Compound, Case, Functional, Remark, Mean ΔE_rxn per molecule [eV], Reaction energy of re-inserting the least stable molecule into the layer [eV]
OH-terminated amorphous Al2O3 (7.2 OH nm⁻²), "full inhibitor layer of (dimethylamino)trimethylsilane (bound by SiMe3(NMe2) + H* → SiC3H9* + C2H7N), 1.11 nm² periodic slab, molecular surface concentration 2.7 nm⁻²", optB88-vdW//r2SCAN+rVV10, r2SCAN+rVV10 missed its lab check on layers' densities and losses; one patch of a glass that a learned potential made; the slab has a lower form, -1.12, -1.18